Pb7Ge4Si (P3m1) was studied in PET-OMat-S (machine-learned potential), where its formation energy from the elements equals 0.30 eV per atom.
tetragonal BiSr$_4$Te$_2$Br (I4/mmm, no. 139) was studied in HSE06 hybrid DFT, where its softest optical mode frequency at q = 0 (negative if unstable) equals 45.66 cm⁻¹.
Within DFT (PBEsol), rhombohedral TaLaCa$_2$Se$_6$ (R$\bar{3}$, no. 148) is found to have a softest optical mode frequency at q = 0 (negative if unstable) of 37.51 cm⁻¹.
Within r²SCAN-L, rhombohedral Ba$_2$TlCsBr$_6$ (R3, no. 146) is found to have a formation energy from the elements of -2.11 eV per atom.
Within r2SCAN meta-GGA, rhombohedral ordered AlP$_{0.125}$As$_{0.625}$Sb$_{0.25}$ (R3m, no. 160) is found to have a formation energy from the elements of -0.51 eV per atom.
Within DFT (PBEsol), trigonal Rh$_9$VTi$_2$ (P$\bar{3}$m1, no. 164) is found to have a mean atomic volume of 13.5 Å^3/atom.
tetragonal CuScSe$_2$ (P$\bar{4}$2$_1$m, no. 113) was studied in RS-DDH, where its theoretical direct band gap equals 1.455 eV.
Within DFT-LDA, orthorhombic ordered In$_{0.5}$Al$_{0.5}$BP$_2$ (Pmm2, no. 25) (external pressure of 10 GPa) (remark: without LO-TO splitting) is found to have a maximum zone-center phonon frequency (no LO-TO splitting) of 701 cm⁻¹.
SnGeSi6 (Pmm2) (at 4 GPa) was studied in r2SCAN meta-GGA, where its softest optical mode frequency at q = 0 (negative if unstable) equals 73.40 cm⁻¹.
Within rVV10, Ta4Se3S5 (P3m1) is found to have a softest optical mode frequency at q = 0 (negative if unstable) of 83.07 cm⁻¹.
monoclinic ordered Sn$_{0.5}$Si$_{0.5}$HfO$_4$ (C2/m, no. 12) was studied in r2SCAN meta-GGA, where its softest optical mode frequency at q = 0 (negative if unstable) equals 67.60 cm⁻¹.
rhombohedral AuYO$_2$ (R$\bar{3}$m, no. 166) was studied in r²SCAN+D3(BJ)-ATM, where its mean atomic volume equals 16.4 Å^3/atom.